When a neutral sulfur monovacancy (V<sub>S</sub>) (next to 1 Ta and 2 W) in a sheet of TaWMoS<sub>6</sub> (supercell size: 27 atoms) is calculated with DFT-r2SCAN, the electron work function is 5.87 eV.
We ran DFT-PBE on the (110) NiIr surface (space group No. 123) (thickness t = 11.3 Å) and found that its electron work function is 5.25 eV.
When a (100) film of TiCu (about 8 Å thick, with Ag for the outermost Cu) is calculated with vdW-DF-cx, the electron work function is 3.35 eV.
When the (100) surface of Hf5NbN6 (space group C2/m) (14.2 Å film) is calculated with DFT-PBE, the electron work function is 3.11 eV.